We ran transition-state theory on optB88-vdW//r²SCAN+rVV10 on tetrakis(dimethylamido)zirconium adsorbed on a full inhibitor layer of butanethiol (bound by BuSH → C4H9* + S* + ½ H2; 2.7 per nm²), less one molecule per cell, on bare tungsten(110) (in-plane cell area 1.48 nm²) (remark: not checked against measurements; its electronic state is in doubt; with estimated vibrations) and found that its activation energy for molecular desorption from the Arrhenius equation at 250 °C is 1.14 eV, its log10 of the rate constant for non-dissociative desorption in s⁻¹ at 150 °C is 5.3, its log10 of the rate constant for non-dissociative desorption in s⁻¹ at 250 °C is 8.0 and its log10 of the rate constant for non-dissociative desorption in s⁻¹ at 350 °C is 9.7.

We ran r²SCAN ΔSCF on r²SCAN+rVV10 geometries on a C atom (in C6H18N3Sn; bonded to 3 H and N; one of 6 alike) of reacted Sn(NMe2)4 (split into C6H18N3Sn (on Rh) and C2H6N (on Rh)) on clean (111) surface of rhodium (surface coverage 1.01 nm⁻²) (remark: its lab check passed, but had no case like this; other products may be lower) and found that its C 1s core-level binding energy (CLBE, Fermi-level reference, aligned to one measured peak) is 285.19 eV.

We ran hybrid DFT (HSE06) on missing O atom with F added, near the boundary of amorphous SiO$_2$ on amorphous InGaZnO$_4$ (model 2) (6.6 Å into the a-InGaZnO$_4$ from interface 1) (remark: one site in one model; a nearby site is lower; a lower state of another sort isn't counted; a lower structure may be missing; not checked against measurements) and found that its E$_{bind}$ (> 0 if bound) relative to interstitial F 7.0 Å into amorphous InGaZnO$_4$, E$_F$ at VBM (a-InGaZnO$_4$) is -0.22 eV and its E$_{bind}$ (> 0 if bound) relative to interstitial F 7.0 Å into amorphous InGaZnO$_4$, E$_F$ at mid-gap (a-InGaZnO$_4$) is 2.86 eV.

When an O atom (bonded to 2 In and 1 Ga; 3.63 Å from the defect) at interstitial H (charge -1; as a hydroxyl; nearest metals In at 2.6 Å, In at 2.8 Å, In at 2.8 Å, In at 2.9 Å and Ga at 3.0 Å) in amorphous In-Ga oxide (In:Ga = 3:1) is calculated with DFT (r2SCAN) (remark: not checked against measurements; a learned potential made the glass; the structure isn't a minimum in HSE06; it may ionize in a larger cell; metals trap two of the electrons, and in HSE06 such forms are almost never as stable as charge +1; includes a lasting rearrangement of the glass; without the cell's charged background, about 0.2 eV higher per unit of positive charge; with the core hole its sign may differ), the initial-state O 1s binding energy relative to the average for oxygen in the defect-free film is -0.13 eV and the initial-state O 1s core-level binding energy shift relative to the same atom in the defect-free structure is -0.07 eV.

When Mo in place of one Ru atom 2.2 Å below the Ru/Si-terminated CsCl-type RuSi(110) surface is calculated with BEEF-vdW on rescaled rev-vdW-DF2 geometries (remark: the same calculation in rev-vdW-DF2 missed its lab check on pure metals), the energy to replace one ruthenium atom with molybdenum using the elemental solids as reservoirs is 1.40 eV and the ΔE$_{seg}$ (this site minus the equivalent site at 4.2 Å depth) is 0.30 eV.

We ran DFT (r2SCAN) on an O vacancy with added F near the interface of amorphous Al2O3 on amorphous InGaZnO4 (1.4 Å into the amorphous Al2O3 from interface 2) (remark: one site in one model; a nearby site is lower; a lower state of another sort isn't counted; a lower structure may be missing; not checked against measurements) and found that its energy released on binding a free F atom, with the Fermi level at the valence-band maximum of amorphous InGaZnO$_4$ is 4.11 eV, its binding energy E$_b$ referenced to an isolated F atom, positive for a bound state, for the Fermi level at the middle of the amorphous InGaZnO$_4$ band gap is 4.86 eV and its fluorine binding energy (positive when bound, relative to the free atom) for E$_F$ at the bottom of the conduction band of amorphous InGaZnO$_4$ is 5.62 eV.

We ran HSE06 on r²SCAN+rVV10 geometries on Gd-doped wurtzite GaN with Gd on 16.7% of cation sites ((0001)-oriented film at -1% epitaxial strain, biaxial, one Ga$_{40}$Gd$_8$N$_{48}$ special quasirandom structure, uniform switching through the hexagonal layered (h-BN-type) phase) (remark: 4f levels left out) and found that its computed E$_{gap}$ (at the transition state) is 2.83 eV.

When the reaction O-H* + MoOCl4 → O-MoOCl3* + HCl at a full inhibitor layer of acetylacetone (enol) (bound by Hacac + OH* → C5H7O2* + H2O; 3.6 per nm²) on amorphous Al$_2$O$_3$ surface with an OH density of 7.2 nm⁻² (A = 1.11 nm², P = 10 Pa) is calculated with transition-state theory on r²SCAN+rVV10 (remark: not checked against measurements; from a constrained structure, not a true saddle; one patch of a glass that a learned potential made; the adsorbed precursor is ionized, so this holds only at about one per cell; the slab has a lower form; with estimated vibrations), the Arrhenius activation energy at 400 °C, relative to the adsorbed state is 2.02 eV, the base-10 logarithm of the Arrhenius A factor for reaction from the adsorbed precursor state in s⁻¹ at 400 °C is 12.3 and the lg(k/s⁻¹) for the reaction starting from the adsorbed state, 400 °C is -2.8.